With DFT (PBEsol), we obtain for tetragonal Ge₂LaRu₂ (#139) (using the HoRu₂Ge₂ cell parameters) a ⟨dNN⟩ of 2.570 Å and a La-site bond length averaged over the 18 nearest neighbours of 3.281 Å. With DFT (PBE), we obtain for monoclinic K₂O₄W (#12) (pressure: 9 GPa) a computed E_gap of 4.63 eV. Calculations on tetragonal CoMnTi₂ (#123) with DFT (PBE) yield a lattice parameter along the a axis of 2.976 Å, a c-axis lattice parameter of 5.920 Å, a calculated density of 6.638 g/cm3 and a ⟨dNN⟩ of 2.563 Å. Calculations on monoclinic Ge₅Sn₃ (#8) (+4.5% [010]/[100] shear strain) with LAK yield an electronic density of states near the Fermi level (within about 0.2 eV) of 0.086 states/eV per atom.